Crystal; Symmetry; Theory; Bulk modulus [GPa]
monoclinic BaSr₂Mn₂Si₄O₁₄; C2; r2SCAN+U; 107